With PBE, we obtain for the (100) surface of GeSiO4 (P-421m) (4.4 Å film) a VBM depth below vacuum of 7.85 eV.